Crystal; Space group; System; Method; Remark; Result; experiment
monoclinic NaB3O5; P21, #4; spin polarization neglected; r2SCAN+rVV10; -; "G-modulus 30.9 GPa; Young's modulus 82.3 GPa"; -
orthorhombic C3H3S2Cl; Cmcm, #63; -; r2SCAN+D4; -; volume per atom 15.5 A^3/atom; -
rhombohedral Sr2CrOsO6; R-3, #148; -; r2SCAN; -; "ρ_calc 7.19 g/cm^3; energy relative to competing phases -78 meV per atom; cohesive energy 5.65 eV/atom"; -
orthorhombic Cs2HgSnS4; Fddd, #70; -; r2SCAN+rVV10; -; formation energy from the elements -0.88 eV/atom; -
CaSi5P5F2; P-3m1; -; r2SCAN+rVV10; -; "ρ_calc 2.52 g/cm^3; energy relative to competing phases 28 meV per atom; cohesive energy 4.62 eV/atom"; -
trigonal Tl3InCl6; P312, #149; -; HSEsol; -; calculated VBM–CBM gap 3.07 eV; -
triclinic MnScSb2O6; P-1, #2; -; HSE06; -; calculated direct gap Eg^dir 2.79 eV; -
orthorhombic Ho2PoS2; Immm, #71; -; r2SCAN+rVV10; 4f moments left out; net magnetic moment μ 0.00 Bohr magnetons per atom; -
cubic Cs2GdMn(CN)6; Fm-3m, #225; -; r2SCAN; -; calculated direct gap Eg^dir 2.78 eV; -
hexagonal CsZrCl3; P63/mmc, #194; -; r2SCAN+rVV10; -; "maximum atomic magnetic moment μ_max 0.49 Bohr magnetons; magnetisation μ0M 0.00 T; energetic preference for ferromagnetism over the lowest-lying alternative ordering -2 meV per magnetic atom"; -
orthorhombic GeOsS; Pmn21, #31; -; r2SCAN; -; "ρ_calc 10.16 g/cm^3; energy relative to competing phases -34 meV per atom; cohesive energy 5.30 eV/atom"; -
monoclinic ClO2F; Cc, #9; -; diffusion Monte Carlo on cohesion (with LDA's fixed nodes, against r2SCAN+rVV10); -; DMC correction to the cohesive energy -0.35 eV/atom; -
hexagonal Li2AuBi; P63/mmc, #194; -; r2SCAN; -; net magnetic moment μ 0.00 Bohr magnetons per atom; -
KBa2O; Cmme; -; PBE; -; volume per atom 54.9 A^3/atom; -
rock-salt NaH; -; -; r2SCAN; -; B0 24 GPa; bulk modulus = 19 GPa (NaCl)
monoclinic Cu2S; C2/c, #15; -; r2SCAN; -; formation energy from the elements -0.16 eV/atom; Cu2S (chalcocite, P21/c): formation enthalpy = -79.5 kJ/mol (298.15 K)
tetragonal La3Ni2B2N3; I4/mmm, #139; -; r2SCAN; -; "ρ_calc 7.06 g/cm^3; energy relative to competing phases 11 meV per atom; cohesive energy 5.93 eV/atom; DOS at the Fermi level 0.35 per eV per atom"; density = 6.942 g/cm³ (tetragonal, calculated from X-ray cell)
orthorhombic Rb2Pd3Se4; Fmmm, #69; -; r2SCAN+rVV10; -; formation energy from the elements -0.81 eV/atom; -
orthorhombic HfTa4VO3; Pmmn, #59; -; PBE; -; formation energy from the elements -1.40 eV/atom; -
hexagonal TaVSi; P-62m, #189; -; r2SCAN; -; volume per atom 14.7 A^3/atom; -
Ti2Bi; I4/mmm; no spin; r2SCAN; -; "G-modulus 29 GPa; Young's modulus 78 GPa"; -
tetragonal HgBeF4; I41/amd, #141; -; r2SCAN+rVV10; -; net magnetic moment μ 0.00 Bohr magnetons per atom; -
tetragonal FeCo2; I4/mmm, #139; -; PBEsol; -; "ρel-ph (T = 300 K, lowest-resistivity direction) 2.53 uOhm cm; mean spin polarisation of the phonon-limited current 91 %; magnitude of the mean phonon-limited current spin polarization 91 %; maximum spin polarization of the phonon-limited current over all directions 93 %"; -
RbAlSiO4; Pna21; -; PBE0; -; net magnetic moment μ 0.00 Bohr magnetons per atom; -